Computed values

A sheet of Ba3CaBi4S8F4 was studied in HSE06@PBE, where its theoretical band gap equals 1.0 eV.